Calculated properties

Q: What does r2SCAN ΔSCF on HSE06 geometries give for an added Sb atom (bonded to 3 Si at 2.57 to 2.63 Å; 0.3 Å into the Si from the interface) at a Si dangling bond (backed by three Si, a model of the Pb1 centre) with Sb in place of the Si (charge 0; 0.3 Å into the Si from the interface) in a stack of SiO2-covered Si(001) (remark: atoms' shifts narrowly missed their lab check; one small model of the interface)?
A: The difference of the Sb 3d binding energy from that of gaseous SbH3 (the solid's counted from the valence band maximum of Si, and the gas's from the vacuum level) is -7.87 eV.